Computed values

CsLi₂PSe₄ in I4̄2m, No. 121, point defect Hᵢ
functional: the study of a defect in DD-RSH-CAM (on r2SCAN+rVV10's structures)
interstitial H donor level below the CBM (DD-RSH-CAM): 1.11 eV
defect acceptor level above the VBM (DD-RSH-CAM): 2.26 eV
distance of the deepest charge transition level from the closer band edge, calculated with DD-RSH-CAM: 1.11 eV

Na₂AsS₃ in C2/m, No. 12
functional: hybrid DFT (HSE06)
calculated energy band gap: 3.07 eV